Calculated properties

Compound	Space group	Functional	Remark	ΔH_f [eV atom⁻¹]
L21 InPd₂Y	-	DFT (PBEsol)	-	-0.83
MgZrCo	Cmcm	DFT-LDA	-	-0.21
Ga4N3P	Cm	hybrid DFT (HSE06)	-	-0.31
GaGe₂Bi	I4̄2d	DFT (PBEsol)	-	0.12
NbTa₃As₄S₄	Pm	DFT (PBEsol)	-	-0.59
LuCsO₂	P6₃/mmc	MACE-MPA-0 (machine-learned potential)	-	-2.81
AgGaO₂ (silver gallium oxide)	I4̄2d	DFT (r2SCAN)	-	-1.33
Au2Sb	Fm-3m	MACE-MPA-0 (machine-learned potential)	-	0.03
Au₅Y	F4̄3m	DFT (r2SCAN)	-	-0.48
PdAl6Ge2	P-62m	DFT-LDA	-	-0.21
GaK₄I₅	I4	DFT-LDA	doubtful: it includes the strain energy of another functional's geometry	-1.49
MoTa₂Se₄Te₂	P3m1	rVV10	-	-0.53